Simulation summary

Within DFT (PBEsol), the (11-20) surface of MgZnO2 in P3m1 (6.5 Å film) is found to have a specific surface energy of 1.2 J/m2.
Within DFT (PBEsol), the (11-20) surface of ZnSnCTe in R3m (3.8 Å film) is found to have a specific surface energy of 0.3 J/m2.